Simulation summary

Crystal, Space group, Functional, Result
Rb3BaMn2F9, "P-3m1, no. 164", hybrid DFT (HSE06), computed band gap 4.72 eV
La2YGe2, P4/mbm, DFT (r2SCAN), μ0M 0.080 T; spin polarisation P(EF) 12 %
CsFe(HPO4)F2, C2221, r²SCAN+U, largest spin magnetic moment in an atom-centered sphere 4.05 μB; energy change from the most favourable altermagnetic order to the most favourable competing order -0.7 meV per magnetic atom
Ca2RhNbO6, "P2_1/c, no. 14", r²SCAN shifted to the HSE06 gap, refractive index at 20° from [001] at a wavelength of 589 nm 2.43; real part of the refractive index at 589 nm with the electric field 54° off the a axis 2.45; refractive index along the b axis at 589 nm 2.49